DFT results

With DFT-PBEsol, we obtain for substitutional Al on Ni sites at the Σ11 (113)[1-10] symmetric tilt grain boundary of fluorite-type NiSi2 (solute coverage of one atom per 0.72 nm²) (remark: not checked against measurements) a ΔE_seg for the lowest-energy segregation site, bulk NiSi2 substitutional reference (negative = attractive) of -0.58 eV.